{"formula": "the aqueous cleavage of the Ge-H bond of GeH3-H by OH⁻", "case": "3 further explicit waters, etchant at 1 mol/L, associative path", "xc": "LC-ωPBE-D3(BJ)/SMD//B3LYP-D4", "remark": "this method missed its lab check; the change with temperature is unreliable; rough, as its top isn't a saddle; ωB97M-V's barriers for Ge and SiGe are far above those from measured etch rates", "log10 of the pseudo-first-order Eyring rate constant per bond in s⁻¹ at 80 °C and 1 mol/L etchant": -6.7}
{"formula": "Si-N hydrolysis in Si(OH)3-N(SiH3)2 (SiN cluster model, aqueous, F⁻-assisted)", "case": "direct mechanism with no adduct intermediate, 3 additional explicit waters, etchant concentration 1 mol/L", "xc": "LC-ωPBE-D3(BJ)/SMD//B3LYP-D4", "remark": "this method missed its lab check; the change with temperature is unreliable; ωB97M-V's Si-N barriers are far below those from measured etch rates", "log10 of the pseudo-first-order Eyring rate constant per bond in s⁻¹ at 80 °C and 1 mol/L etchant": -3.5}
{"formula": "Ge-O bond breaking by H2O in the water-solvated GeCl2(OH)-OGeH3 cluster model of GeO2", "case": "microsolvated by 3 additional waters, in pure water, associative channel", "xc": "ωB97M-V/C-PCM//B3LYP-D4", "remark": "this method missed its lab check; the change with temperature is unreliable", "base-10 logarithm of the per-bond Eyring rate (s⁻¹) in neat water at 80 °C": 7.1, "base-10 logarithm of the per-bond Eyring rate (s⁻¹) in neat water at 160 °C": 6.5}
{"formula": "HF2⁻-induced rupture of the Si–Si bond in the model SiGe cluster SiH2(OH)-Si(SiH3)(GeH3)2 in water", "case": "extra explicit waters: 3, etchant: 1 M, mechanism: associative", "xc": "LC-ωPBE-D3(BJ)/SMD//B3LYP-D4", "remark": "this method missed its lab check; the change with temperature is unreliable", "log10 of the pseudo-first-order Eyring rate constant per bond in s⁻¹ at 80 °C and 1 mol/L etchant": 2.7}
{"formula": "Ti–N bond cleavage in Ti(OH)3-NHTi(OH)3 (a cluster model of an oxidized titanium nitride surface) by HF2⁻ in aqueous solution", "case": "explicit solvation by 3 further H2O, 1 mol dm⁻³ etchant, mechanism in which the metal first coordinates the new ligand", "xc": "r2SCAN-D4/SMD//B3LYP-D4", "remark": "this method missed its lab check; the change with temperature is unreliable; the metal has fewer neighbors than in many solids, so may react far more easily than its film; the metal may hold too few waters; ωB97M-V's barriers on metals are below measured ones; forms with a further bridge, which can be much lower, were left out", "log10 of the pseudo-first-order Eyring rate constant per bond in s⁻¹ at 80 °C and 1 mol/L etchant": 8.5}
{"formula": "the aqueous cleavage of the Si-O bond of SiF-O at a corner of the cage Si4O6, whose other corners bear H (a cluster model of SiO2) by H3PO4", "case": "3 further explicit waters, etchant at 1 mol/L, associative path", "xc": "r2SCAN-D4/SMD//B3LYP-D4", "remark": "this method missed its lab check; the change with temperature is unreliable", "log10 of the pseudo-first-order Eyring rate constant per bond in s⁻¹ at 80 °C and 1 mol/L etchant": 6.3, "log10 of the pseudo-first-order Eyring rate constant per bond in s⁻¹ at 160 °C and 1 mol/L etchant": 5.6}
{"formula": "cleavage of the Si-O bond in SiH2(SiH3)-OH (Si cluster model) by aqueous HF", "case": "extra explicit waters: 3, etchant: 1 M, mechanism: associative", "xc": "ωB97M-V/C-PCM//B3LYP-D4", "remark": "this method missed its lab check; the change with temperature is unreliable", "log10 of the pseudo-first-order Eyring rate constant per bond in s⁻¹ at 80 °C and 1 mol/L etchant": 1.8}
{"formula": "reaction of the HF2⁻ anion with Ge(OH)3–OGe(OH)3 (model compound for GeO2) that cleaves the Ge–O linkage in water", "case": "extra explicit waters: 3, etchant: 1 M, mechanism: associative", "xc": "ωB97M-V/C-PCM//B3LYP-D4", "remark": "this method missed its lab check; the change with temperature is unreliable", "log10 of the pseudo-first-order Eyring rate constant per bond in s⁻¹ at 80 °C and 1 mol/L etchant": 9.1}